Simulation summary

Q: What does DFT-r2SCAN give for B3AsP2 (P3m1)?
A: The energy of formation is -0.32 eV/atom.

Task: estimate the DFT-r2SCAN result for GeN$_{16}$Si$_{10}$Ti (Pm, No. 6).
Answer: energy of formation -1.18 eV/atom